hybrid DFT (HSE06) run on KAuSeS in Pmc2₁, No. 26 (remark: doubtful: it includes the strain energy of another functional's geometry) finished: KAuSe₂–KAuS₂ mixing energy (P4/mbm endmembers as reference) = 4.375 meV/atom